With r2SCAN + spin-orbit coupling, we obtain for mobile electrons in BaAg2SiTe2Se2 in C2, monoclinic (remark: The undoped crystal's own electrons and holes change the coefficient by 10 μV/K or more up to 10¹⁸ per cm³ at 600 K and up to 10¹⁹ at 900 K, and the second set's often at heavier doping and lower temperature too. Those values hang on the gap, and on giving electrons and holes the same relaxation time. r2SCAN usually makes a gap too narrow. HSE06 gives these bands a gap of 0.93 eV) a highest power factor over relaxation time (300 K) of 4.6 ×10¹⁰ W/(m K² s), a highest power factor over relaxation time (600 K) of 14 ×10¹⁰ W/(m K² s) and a highest power factor over relaxation time (900 K) of 22 ×10¹⁰ W/(m K² s).
With HSE06 + spin-orbit coupling, we obtain for mobile electrons in Mg6HfO8 in Fm-3m, cubic a highest power factor over relaxation time (with a coefficient of at least 100 microvolt per K, 900 K) of 13 ×10¹⁰ W/(m K² s).
Calculations on mobile electrons in Y2SnF8 in C2/m, monoclinic with HSE06 + spin-orbit coupling yield a highest power factor over relaxation time (300 K) of 5.6 ×10¹⁰ W/(m K² s), a highest power factor over relaxation time (600 K) of 18 ×10¹⁰ W/(m K² s) and a highest power factor over relaxation time (900 K) of 28 ×10¹⁰ W/(m K² s).
With r2SCAN + spin-orbit coupling, we obtain for mobile electrons in ThNBr in P4/nmm, tetragonal a highest power factor over relaxation time (300 K) of 3.7 ×10¹⁰ W/(m K² s), a highest power factor over relaxation time (600 K) of 9.8 ×10¹⁰ W/(m K² s) and a highest power factor over relaxation time (900 K) of 16 ×10¹⁰ W/(m K² s).